Crystal; Space group; Case; Theory; Remark; Result
WPtHg; P4/nmm; -; hybrid DFT (HSE06); -; theoretical E_gap 0.00 eV
RbSrCO3F; P-6m2; -1% biaxial strain in the (10-10) plane; hybrid DFT (HSE06); -; theoretical smallest direct gap 6.019 eV
TaTi3C2N2; P3m1; on the lattice of TaMo3C2N2; hybrid DFT (HSE06); -; DOS near E_F (about ±0.2 eV) 0.373 states/eV per atom
LiNbO3-type ZnSnO3; -; +4.5% uniaxial strain along [1-100]; DFT (PBEsol); without LO-TO splitting; highest optical phonon frequency at Γ 656 cm^-1
ordered In0.75Ga0.25P0.75As0.25; Amm2; +3% biaxial strain in the (001) plane, other dimensions held; DFT (r2SCAN); -; min. optical phonon freq. at Γ (imag. as negative) 56.96 cm^-1
GeTiO4; Cmmm; on the lattice of GeSiO4; DD-PBE0; -; theoretical smallest direct gap 3.273 eV
Ti2VMo2; R-3m; -; BLYP; -; E_form -0.11 eV per atom
GaAlIn3BAs6; Cm; -; evGW0@r2SCAN; -; theoretical E_gap 0.65 eV